DFT results

Ag-for-Pt substitution in a freestanding 1T-phase PtS2 monolayer was studied in rev-vdW-DF2, where its preferred charge state when the Fermi level lies at the middle of the band gap equals 0.00 e.

[AlF6]³⁻ in aqueous solution (octahedral, S = 0) was studied in ωB97M-V/SMD//B3LYP-D4 with no outer waters, where its IAO charge on Al equals 1.47 e and its average intrinsic atomic orbital (IAO) charge per F ligand equals -0.74 e.

Fe on Hf's site in monoclinic HfO2 (space group P21/c) (net spin 5 μB at charge -1 and 4 μB at charge -2) was studied in HISS (remark: such values missed their lab check), where its reorganization energy in charge state -1, from the optimized geometry of charge state -2 equals 1.04 eV, its S (q = -1, from the q = -2 geometry) equals 18, its effective harmonic phonon energy of the q = -1 potential energy curve in the -1/-2 configuration coordinate diagram equals 51 meV, its reorganization energy in charge state -2, from the optimized geometry of charge state -1 equals 1.04 eV, its S (q = -2, from the q = -1 geometry) equals 19 and its effective harmonic phonon energy of the q = -2 potential energy curve in the -1/-2 configuration coordinate diagram equals 48 meV.

Within r2SCAN + defect scattering theory, a substitutional tin atom (SnAg) in Ag (space group Fm-3m, No. 225) is found to have a residual resistivity per atomic percent in the dilute limit of 4.32 μΩ cm per at.%.

A self-supporting film (orientation (001), thickness 1.67 nm) of NiSi (space group Pnma, No. 62) (24-atomic-layer slab, Si-terminated on both sides, unrelaxed spacing of 0.59 Å to the subsurface Ni layer, T = 300 K, transport along [010], projected onto atomic spheres) was studied in r2SCAN (remark: a slightly lower magnetic state may exist), where its relative contribution of atomic layer 1 from the top (silicon) to the ballistic conductance equals 3.5 %, its relative contribution of atomic layer 2 from the top (nickel) to the ballistic conductance equals 8.5 %, its relative contribution of atomic layer 3 from the top (nickel) to the ballistic conductance equals 7.1 %, its relative contribution of atomic layer 4 from the top (silicon) to the ballistic conductance equals 1.6 %, its relative contribution of atomic layer 5 from the top (silicon) to the ballistic conductance equals 1.4 % and its relative contribution of atomic layer 6 from the top (nickel) to the ballistic conductance equals 6.1 %.

MgCp2 adsorbed on Si0.5Ge0.5(100)-(2×1), with one Cl on each dimer atom (coverage 0.82 per nm², reacted: MgC10H10Cl (with Cl from the surface, on Cl and Si), 3 Mg-C and 1 C-H bonds opened and 1 C-H bond formed) was studied in RPBE-D3//r2SCAN+rVV10 (remark: not checked against measurements; one random arrangement of the alloy; other products may be lower), where its E_ads for reactive adsorption from the gas phase (negative if exothermic) equals -0.43 eV.

Within a mean-field microkinetic model on optB88-vdW//rev-vdW-DF2 (worse than guessing on published processes), thermal ALD of iridium on Ir(111) with Ir(CH2CHCH2)3 as the precursor, followed by O2 and then H2 (doses: 10 Pa for 2 s then 100 Pa for 10 s then 100 Pa for 10 s, with 5 s purges) (remark: this model missed its lab check; the precursor already loosens a ligand as it lands; the model has no sink for the precursor's carbon, so any that stays limits growth) is found to have a low-temperature edge of the ALD window for temperatures scanned from 50 to 400 °C of 150 °C.

an extra Al atom in amorphous MgSiO3 (mean over cells' lowest sites) was studied in r2SCAN+rVV10 on r2SCAN geometries (remark: not checked against measurements; a learned potential made the glass; a charge between them is left out, as it didn't stay on the guest), where its ε(+1/+3) − Ev equals 2.93 eV.

the aqueous cleavage of the Si-H bond of Si(GeH3)3-H (a cluster model of SiGe) by water (3 further explicit waters, in pure water, associative path) was studied in ωB97M-V/SMD//B3LYP-D4 (remark: this method missed its lab check), where its G_rel of the reactant complex (RC) at 25 °C, with the infinitely separated reactants set to zero equals 21.4 kJ mol⁻¹, its Gibbs free energy of the intermediate (adduct) relative to the separated reactants at 25 °C equals 119.1 kJ mol⁻¹, its Gibbs free energy of TS2 (Si–H cleavage and 2 H transfers) relative to the separated reactants at 25 °C equals 144.3 kJ mol⁻¹ and its Gibbs free energy change from the separated reactants to the product complex at 25 °C equals -24.5 kJ mol⁻¹.

solid Ni(C5H5)2 (molecular crystal, space group P21/c, 2 formula units per primitive cell, an ordered model of a disordered crystal) was studied in r2SCAN+rVV10//rev-vdW-DF2 (remark: the same calculation in rev-vdW-DF2 missed its lab check on differences between like compounds; melting and decomposition are ignored), where its decadic logarithm of the saturation pressure p_sat in Pa at 0 °C equals -1.1, its decadic logarithm of the saturation pressure p_sat in Pa at 25 °C equals 0.2, its decadic logarithm of the saturation pressure p_sat in Pa at 50 °C equals 1.3, its decadic logarithm of the saturation pressure p_sat in Pa at 100 °C equals 3.0 and its sublimation temperature at 1 Torr vapor pressure equals 346 K.

Within PBEsol, interstitial nitrogen in a stack of amorphous Al2O3 sandwiched between Ru(0001) electrodes (1.1 angstrom from the electrode's outer atomic plane at interface no. 1, 10.5×10¹³ per square centimetre) (remark: one site in one model) is found to have a ΔN_Bader of the electrode due to the defect (positive for electrons gained) of -0.78 and a net Bader charge of the N atom of -0.87 e.

the reaction Ti(N(CH3)2)Cl2* → Ti(N(CH3)2)Cl* + Cl* on N/Ti-terminated TiN(100) was studied in rev-vdW-DF2 (remark: this method puts whole depositions too far uphill), where its energy change of the surface reaction, each species adsorbed on its own equals 0.75 eV.